Computed values

## AlZnIO6 (space group #163)
DFT-r2SCAN results
atomic volume: 10.5 A^3/atom

## half-Heusler IrMnSb
DFT-r2SCAN results
atomic volume: 19.1 A^3/atom

## Al5Sc8N4 (space group #176)
DFT-r2SCAN results
atomic volume: 15.8 A^3/atom

## Ag8Pt42Ni21Mg (space group #156)
DFT-r2SCAN results
atomic volume: 14.4 A^3/atom

## Rh2SnTe (space group P21/m)
r2SCAN+rVV10 results
atomic volume: 18.6 A^3/atom

## La6Sc4GaAl4BO24 (space group I-4c2)
DFT-HSE06 results
atomic volume: 12.6 A^3/atom

## In2SiO4F2 (space group #62)
DFT-r2SCAN results
atomic volume: 11.6 A^3/atom

## LaTlO3 (space group #185)
DFT-r2SCAN results
atomic volume: 16.6 A^3/atom

## Al3Na (space group #63)
DFT-r2SCAN results
atomic volume: 20.3 A^3/atom

## Sc3Hf2B4N3 (space group P3m1)
DFT-r2SCAN results
atomic volume: 10.7 A^3/atom

## Ta7IrGd8O32 (space group #5)
DFT-r2SCAN results
atomic volume: 12.6 A^3/atom

## Ga2Sr3O6 (space group #139)
r2SCAN+rVV10 results
atomic volume: 13.5 A^3/atom